[r2SCAN on r2SCAN+rVV10 geometries] (101) surface of α-cristobalite SiO2 with a single-silanol density of 4.9 nm⁻², C atom (in C12H15HfO; bonded to 3 C and Hf; one of 2 alike) of the adsorbed product of the step O-Hf(MeCp)2(OMe)* + H2O → O-Hf(MeCp)2(OH)* + MeOH (earlier: Hf(MeCp)2Me(OMe) binds at O-H and loses Me as CH4), surface coverage 0.61 nm⁻² (remark: the product may have lower forms): ground-state q_Bader(C) = -0.16 e, q_Bader(C) with the core hole (hole charge included) = -1.27 e, Bader electron gain ΔN of the adsorbate in response to core ionization (overestimates the transferred charge) = 0.09, range of initial-state C 1s core-level shifts among like atoms (max − min) = 0.16 eV